aluminium phosphide (AlP) in F-43m, tensile axis ∥ [111], all other σij = 0 / r²SCAN / transverse strain along [1-10] at 1% tensile strain -0.2 % / transverse strain along [1-10] at 2.5% tensile strain -0.5 % / transverse strain along [1-10] at 5% tensile strain -0.9 % / transverse strain along [1-10] at 7.5% tensile strain -1.3 % / transverse strain along [1-10] at 10% tensile strain -1.5 % / transverse strain along [1-10] at 12.5% tensile strain -1.7 %
CoAl in Pm-3m, in tension along [221], other stresses relaxed / r²SCAN (remark: run without spin, though a magnetic state lies lower at the highest stress; past the first instability in r2SCAN) / lateral strain normal to both the tensile axis and [1-10] at 17.5% elongation -3.8 % / lateral strain normal to both the tensile axis and [1-10] at 20% elongation -4.4 % / lateral strain normal to both the tensile axis and [1-10] at 22.5% elongation -4.9 % / lateral strain normal to both the tensile axis and [1-10] at 25% elongation -5.5 % / lateral strain normal to both the tensile axis and [1-10] at 27.5% elongation -6.2 % / lateral strain normal to both the tensile axis and [1-10] at 30% elongation -6.9 %
strontium fluoride (SrF2) in Fm-3m, CaF2-type, under uniaxial tensile stress along [111] / r²SCAN / lateral strain normal to both the tensile axis and [1-10] at 15% elongation -3.5 % / lateral strain normal to both the tensile axis and [1-10] at 17.5% elongation -3.8 % / lateral strain normal to both the tensile axis and [1-10] at 20% elongation -4.1 %
LiF in Fm-3m, in tension along [110], other stresses relaxed / r²SCAN / transverse strain along [001] at 1% tensile strain -0.3 % / transverse strain along [001] at 2.5% tensile strain -0.8 % / transverse strain along [001] at 5% tensile strain -1.6 % / transverse strain along [001] at 7.5% tensile strain -2.4 % / transverse strain along [001] at 10% tensile strain -3.1 % / transverse strain along [001] at 12.5% tensile strain -3.8 %